Computed values

At the rev-vdW-DF2 level, Zr$_3$S$_2$Te$_2$Se$_2$ (space group P1) (P1 configuration, 60% heteroatomic pairs) shows an energy relative to the P1 order with 67% unlike pairs of 0.726 meV/atom.